| crystal | symmetry | case | method | remark | result |
|---|---|---|---|---|---|
| a-InGaZnO (In:Ga:Zn = 3:1:1) | - | O atom (bonded to 3 In; 3.69 Å from the defect) at an O vacancy (charge 0; the missing O was bonded to 2 In and 2 Zn; nearest metals Zn at 1.5 Å, In at 1.9 Å, In at 2.3 Å, Zn at 2.3 Å and Zn at 3.5 Å) | LAK on r²SCAN geometries | such values missed their lab check; a learned potential made the glass; it may ionize in a larger cell | C_Q(¹⁷O) 4.68 MHz |
| orthorhombic disilicon dinitride oxide | Cmc2<sub>1</sub> | chromium substitutional on silicon, N↑ − N↓ equivalent to 3 μB at q = -3 and 4 μB at q = -4 | HISS | one charge is never the lowest (negative U); the same atoms are lower as another defect; the spin is unsure; an unsure charge correction; such values missed their lab check | vertical defect-to-conduction-band transition energy, initial charge -4 1.70 eV; vertical photoluminescence energy for hole capture at charge -4 5.73 eV |
| the reaction Al(CH3)2Cl* → Al(CH3)2* + Cl* on Al/Ni-terminated NiAl(110) precovered with 1.2 iPr-amd per nm² | - | 1.64 nm² cell, iPr-amd: N,N'-diisopropylacetamidinate | RPBE//rev-vdW-DF2 | - | transition-state energy relative to the gas-phase reactant 1.48 eV |
| non-crystalline In-Ga oxide of metal composition In:Ga = 1:2 | - | Ga atom (bonded to 5 O; 3.94 Å from the defect) at an O vacancy (charge 0; the missing O was bonded to 3 Ga; nearest metals Ga at 1.6 Å, Ga at 2.0 Å, Ga at 2.1 Å, In at 3.3 Å and Ga at 3.4 Å) | DFT-r2SCAN | not checked against measurements; a learned potential made the glass; includes a lasting rearrangement of the glass; with the core hole its sign may differ | initial-state chemical shift of the Ga 1s binding energy from its mean in the defect-free film 0.05 eV; initial-state chemical shift of the Ga 1s XPS binding energy from the same atom's defect-free value 0.21 eV |
| clean TiN(100) | - | O atom (bonded to C and Si, and to Ti of the surface; O-C 1.41 Å, O-Si 1.83 Å, O-surface Ti 2.07 Å; one of 2 alike) of intact adsorbed Si(nPr)(OMe)3, adsorbed at an areal density of 0.56/nm² | PBEsol ΔSCF on r²SCAN+rVV10 geometries | not checked against measurements; the hole is probably overscreened in this small cell | core-level O 1s binding-energy shift (relative to O bonded to C and Si in gaseous Si(nPr)(OMe)3, after adding the adsorbate-free surface's work function) -2.28 eV |
| Zr in place of one Rh atom in the top plane of the Rh(110) surface | - | - | BEEF-vdW on rescaled rev-vdW-DF2 geometries | the same calculation in rev-vdW-DF2 missed its lab check on pure metals | Zr-for-Rh substitution energy vs. solid zirconium and rhodium -2.57 eV; E<sub>segr</sub> from a like site at 5.2 Å depth to this site (negative if exothermic) -0.28 eV |
| wurtzite GaN | P63mc | B on N's site, charge -1, 1 unpaired electron, no free-carrier scattering, 1e20 defects/cm³, averaged over directions | HSE06 (partly with r²SCAN force constants) + T-matrix and Boltzmann transport | the same calculation in r2SCAN missed its lab check on dopants that give free carriers; the defect's scattering is probably a little low; leaves out scattering by the defect's spin or reorientation; the change in the bonds probably reaches beyond the atoms calculated; from a small supercell, whose images affect the defect strongly | κ<sub>L</sub> (300 K, defect IFC perturbation only) 92.9 W/mK |
| HfO<sub>2</sub>/SiO<sub>2</sub> on a (001)-oriented silicon substrate | - | Hf atom (bonded to 6 O at 2.06 to 2.30 Å and 1 Hf at 3.82 Å; 2.0 Å from the defect's centre; 2.2 Å into the amorphous HfO2 from the SiO2/HfO2 interface nearest the channel's upper face) at an O vacancy (charge 0; 1.1 Å into the amorphous HfO2 from the SiO2/HfO2 interface nearest the channel's upper face) in a stack | r²SCAN ΔSCF on HSE06 geometries | atoms' shifts narrowly missed their lab check; one small model of the interface; without the defect, a final state kept from drawing electrons into an empty level; a final state kept from drawing electrons into an empty level; the frozen core made Hf's shifts 21% too large in test molecules | Hf 4f BE shift vs. the same atom without the defect -0.52 eV |